Simulation summary

Sr3CdF8 (space group Pm-3m); PET-MAD-S 1.6 (machine-learned potential); formation energy -3.8 eV per atom
Rb3KHg2O4 (space group Amm2); DFT (PBE); mean electron effective mass 0.78 electron masses
ordered AlAs0.25P0.75 (space group P-43m); MACE-MPA-0+D3(BJ) (machine-learned potential); volume 21 Å³ per atom
ordered BiSbTe1.25Se1.75 (space group P2/m); r²SCAN+D3(BJ) (remark: doubtful: it includes the strain energy of another functional's geometry); formation energy -0.3 eV per atom
Al2Ga (100) surface (space group C2/m), 21.0 Å film; DFT (PBEsol); surface energy 0.8 J/m²
YScTaNbO8 (space group P2); MACE-MPA-0 (machine-learned potential); shear modulus (Hill average) 46.82 GPa; Young's modulus (Hill average) 126.0 GPa; highest zone-centre vibration of the computed cell 783.0 cm⁻¹; energy of mixing from YScTa2O8 and YScNb2O8 in the P2 structure 0.231 meV/atom; Poisson's ratio (Hill average) 0.345; longitudinal speed of sound in a polycrystal 5.808 km/s
Y2Ni2SiTe (space group R3m), (11-20) surface, 8.6 Å film; HSE06 hybrid DFT; electron affinity 2.8 eV
Nb2HfC3 (space group Immm); PET-OMat-S (machine-learned potential); formation energy -0.7 eV per atom
elemental bismuth, (11-20)-oriented film, about 12 Å thick, with In for the outermost Bi; DFT (PBE); density of states within about 0.2 eV of the Fermi level 0.591 states/eV per atom
β-GaS (space group P63/mmc); DFT-LDA; computed band gap 1.4 eV [measured: band gap = 2.5 eV]
germanium(II) bromide, two-dimensional (2D) nanosheet; r2SCAN meta-GGA; ionization potential 6.6 eV
TiYSi (100) surface (space group P4/nmm), 4.0 Å film; DFT (PBE); surface energy 1.5 J/m²